r2SCAN gives CaMg2Ir [Cmcm] an electronic DOS in a window of about ±0.2 eV centered on the Fermi energy of 0.408 states/eV per atom.

PBEsol predicts that intermetallic Sc2Au3In [P-3m1] (remark: without LO-TO splitting) has a highest-frequency Γ mode without LO–TO splitting of 236 cm^-1.

PBEsol predicts that intermetallic Pd5Zn [P-62m] has a bulk modulus K of 190 GPa.

HSEsol predicts that Nb substituting for Ta (next to 4 Co and 8 Ru) in Ta2Ru5Co [P4/mmm] (12.5% Nb) has an electronic DOS in a window of about ±0.4 eV centered on the Fermi energy of 0.805 states/eV per atom.

r2SCAN gives a (100) film of intermetallic WPt2Ni (~10 Å thick ({110} of the parent tetragonal lattice), outermost Ni replaced by Mn) a magnetization M of 0.37 μB/atom.

r2SCAN gives Rh2ZnGe (rhodium zinc germanide) [P4/mmm] a calculated VBM–CBM gap of 0.00 eV.

HSE06 gives a (010)-oriented ordered HgSe0.2Te0.8 surface [Cm] (4.6-Å-thick slab) a calculated VBM–CBM gap of 1.91 eV.

PBEsol predicts that AuCu5Ga2 [I4/mmm] has an electronic DOS in a window of about ±0.4 eV centered on the Fermi energy of 0.296 states/eV per atom.